DFT results

Calculations on Mn$_3$SiGe (R-3m, no. 166) with LDA yield a density of states within about 0.4 eV of the Fermi energy of 1.221 states/eV per atom, a spin polarization P close to the Fermi level of 35.16 % and a highest spin magnetic moment among all atomic sites of 1.349 μB. Calculations on Pt substituting for Pd in Y3PdAg2 (P4/mmm) (1 in 4) with HSE06 yield a density of states within about 0.4 eV of the Fermi energy of 0.589 states/eV per atom. With SG4, we obtain for a V$_{\mathrm{Zn}}^{0}$ center (next to 3 Au, 4 Cu, 1 Ni and 6 Zn) in Zn$_4$Cu$_2$AuNi (R-3m, no. 166) (32-atom cell) a density of states within about 0.4 eV of the Fermi energy of 0.327 states/eV per atom. With r²SCAN, we obtain for a Zn$_{\mathrm{Li}}$ center in CuLi$_2$As (P-3m1, no. 164) (1 in 36) a density of states within about 0.4 eV of the Fermi energy of 0.071 states/eV per atom. Calculations on Ti$_2$Hf$_3$Ge$_3$ (P6$_3$/mcm, no. 193) with v2-sregTM yield a density of states within about 0.4 eV of the Fermi energy of 0.558 states/eV per atom. Calculations on a Zn$_{\mathrm{Be}}$ center (11-fold site) in Be$_4$B (P4/nmm, no. 129) (6.25% Zn) with v2-sregTM yield a density of states within about 0.4 eV of the Fermi energy of 0.098 states/eV per atom. Calculations on a neutral B interstitial in Hf5TiC6 (P-3m1) (36-atom cell) with r²SCAN+SOC yield a density of states within about 0.4 eV of the Fermi energy of 0.181 states/eV per atom. Calculations on a H$_{\mathrm{i}}^{0}$ center in Cu$_5$Rh$_2$ (P-1, no. 2) (28-atom cell) with r²SCAN yield a density of states within about 0.4 eV of the Fermi energy of 0.846 states/eV per atom. Calculations on Al$_4$Rh$_4$Ir$_4$CdMg$_3$ (P-43m, no. 215) with r²SCAN (remark: doubtful) yield a density of states within about 0.4 eV of the Fermi energy of 0.315 states/eV per atom. Calculations on a V$_{\mathrm{Al}}^{0}$ center in AlPtHf (P-62c, no. 190) (36-atom cell) with PBEsol yield a density of states within about 0.4 eV of the Fermi energy of 0.483 states/eV per atom. Calculations on InCaSrN (Cmcm, no. 63) with r²SCAN+SOC yield a density of states within about 0.4 eV of the Fermi energy of 0.310 states/eV per atom. Calculations on ZnTi$_2$N MAX phase with r²SCAN+D3(BJ)-ATM yield a density of states within about 0.4 eV of the Fermi energy of 0.487 states/eV per atom.